Calculated properties

compound  space group  system  method  remark  result
TiCoGe  No. 189  under 10 GPa  GGA-PBEsol  doubtful: two programs disagree under PBEsol  589 nm extinction coefficient 3.413
Ca2IrO4  Cmce  at 8 GPa  GGA-PBEsol  -  589 nm extinction coefficient 0.031; index of refraction n for 193 nm light 2.356; 193 nm extinction coefficient 0.972